First-principles data

HISS predicts that a two-dimensional crystal of NpSO5 (+3.6% biaxial strain in its plane) has an E_vac − E_CBM of 4.99 eV. DFT (r2SCAN) predicts that a two-dimensional crystal of ordered ZrS1.5Se0.5 has an E_vac − E_CBM of 5.24 eV. r2SCAN-L gives a two-dimensional crystal of ordered SnSe0.5Te0.5 (+1.2% biaxial strain in its plane) an E_vac − E_CBM of 3.42 eV. DFT (r2SCAN) gives a two-dimensional crystal of In3Ga3Se4Te2 (remark: doubtful) an E_vac − E_CBM of 4.06 eV. DFT (r2SCAN) predicts that a two-dimensional crystal of Sb2S3 (on the lattice of Sb2Se3) has an E_vac − E_CBM of 4.49 eV. HSEsol predicts that a two-dimensional crystal of InSiTe3 (-3% biaxial strain in its plane) has an E_vac − E_CBM of 4.11 eV. SCAN predicts that a two-dimensional crystal of InGa2TeSe2 (+3% uniaxial strain in its plane, at right angles to a shortest lattice vector) (remark: doubtful) has an E_vac − E_CBM of 4.07 eV. DFT (r2SCAN) gives a two-dimensional crystal of ordered W0.5Mo0.5O3 (-0.8% biaxial strain in its plane) (remark: doubtful) an E_vac − E_CBM of 7.05 eV. MGGAC gives a two-dimensional crystal of USbAsO6 (+2% biaxial strain in its plane) (remark: doubtful) an E_vac − E_CBM of 4.89 eV. HSE06@PBE gives a two-dimensional crystal of ordered Sb2S1.5Se1.5 (+4% biaxial strain in its plane) (remark: doubtful) an E_vac − E_CBM of 4.69 eV. DFT (LDA) gives a two-dimensional crystal of InSe an E_vac − E_CBM of 4.52 eV. DFT-PBEsol predicts that a two-dimensional crystal of ZnCl2 (+0.75% biaxial strain in its plane) has an E_vac − E_CBM of 3.17 eV.